Computed values

Task: estimate the HSE12 result for the (110) surface of Sn3Sb2As [I4/mmm] (12.0 Å film).
Answer: electronic density of states near the Fermi level (within about 0.2 eV) 0.303 states/eV per atom

Task: estimate the DFT (PBEsol) result for NiCuZnAl [F$\bar{4}$3m].
Answer: electronic density of states near the Fermi level (within about 0.2 eV) 0.329 states/eV per atom, mean Fermi speed 9.244 10⁵ m/s, G$_H$ 52.38 GPa, isotropic Young's modulus in the Voigt–Reuss–Hill (VRH) scheme 141.0 GPa, elastic stiffness constant C$_{11}$ 173.0 GPa and elastic stiffness constant C$_{12}$ 143.0 GPa

Q: What does r2SCAN meta-GGA give for a Ti$_6$NO$_2$(11$\bar{2}$0) slab [P$\bar{3}$1m] (t$_{film}$ = 7.7 Å)?
A: The electronic density of states near the Fermi level (within about 0.2 eV) is 1.224 states/eV per atom.

Task: estimate the r2SCAN meta-GGA result for Fe3Co2Pd [P4/mmm].
Answer: electronic density of states near the Fermi level (within about 0.2 eV) 0.424 states/eV per atom, spin polarisation near the Fermi level -42.28 % and maximum atom-resolved spin moment 3.209 Bohr magnetons

Q: What does r2SCAN+D3(BJ) give for a sheet of MnRuSe2 [P-4m2] (3 layers) (remark: doubtful)?
A: The electronic density of states near the Fermi level (within about 0.2 eV) is 0.445 states/eV per atom, the spin polarisation near the Fermi level is 18.68 % and the maximum atom-resolved spin moment is 3.399 Bohr magnetons.

Task: estimate the HSE06 hybrid DFT result for hcp Ba [P63/mmc].
Answer: electronic density of states near the Fermi level (within about 0.2 eV) 1.325 states/eV per atom and mean Fermi speed 2.976 10⁵ m/s

Task: estimate the optB88-vdW result for a 2D sheet of WSnS$_2$Te$_2$ [Cm] (1-layer).
Answer: electronic density of states near the Fermi level (within about 0.2 eV) 0.397 states/eV per atom

Task: estimate the BEEF-vdW result for V$_5$Pt$_4$Ni [P4/mmm].
Answer: electronic density of states near the Fermi level (within about 0.2 eV) 0.891 states/eV per atom

Q: What does TM give for FeIr$_2$Pd [R$\bar{3}$m]?
A: The electronic density of states near the Fermi level (within about 0.2 eV) is 1.004 states/eV per atom, the mean Fermi speed is 4.412 10⁵ m/s, the spin polarisation near the Fermi level is 14.75 % and the maximum atom-resolved spin moment is 2.389 Bohr magnetons.

Task: estimate the DFT (PBEsol) result for a (100) slab of Sc$_2$Ni$_2$In (thickness ≈ 7 Å, indices referred to the ordered cell, Fe substituted for the outermost Ni).
Answer: electronic density of states near the Fermi level (within about 0.2 eV) 1.212 states/eV per atom, spin polarisation near the Fermi level -43.68 % and maximum atom-resolved spin moment 2.156 Bohr magnetons

Task: estimate the r2SCAN meta-GGA result for Ca$_3$Zn$_2$Ga [P4/mmm].
Answer: electronic density of states near the Fermi level (within about 0.2 eV) 0.485 states/eV per atom

Task: estimate the r2SCAN meta-GGA result for a SrSc$_4$Zn$_5$(110) slab [P4/mmm] (t$_{film}$ = 7.2 Å).
Answer: electronic density of states near the Fermi level (within about 0.2 eV) 0.820 states/eV per atom

Task: estimate the PBEsol+D3(BJ) result for RbNaHgF6 [P312] (remark: doubtful: the cell's symmetry or starting geometry may have kept it from a lower structure).
Answer: electronic density of states near the Fermi level (within about 0.2 eV) 1.224 states/eV per atom

Q: What does BLYP give for BaAgF6 [R-3m]?
A: The electronic density of states near the Fermi level (within about 0.2 eV) is 0.690 states/eV per atom, the G$_H$ is 12.62 GPa, the isotropic Young's modulus in the Voigt–Reuss–Hill (VRH) scheme is 34.78 GPa, the elastic stiffness constant C$_{11}$ is 60.83 GPa, the elastic stiffness constant C$_{12}$ is 40.06 GPa and the elastic stiffness constant C$_{13}$ is 30.34 GPa.

Q: What does r2SCAN meta-GGA give for a Sc$_3$BiTe$_2$(110) slab [I4/mmm] (t$_{film}$ = 5.8 Å)?
A: The electronic density of states near the Fermi level (within about 0.2 eV) is 0.749 states/eV per atom.

Task: estimate the r2SCAN meta-GGA result for a Hf$_4$TiN$_4$(001) slab [I4/m] (t$_{film}$ = 9.0 Å).
Answer: electronic density of states near the Fermi level (within about 0.2 eV) 0.414 states/eV per atom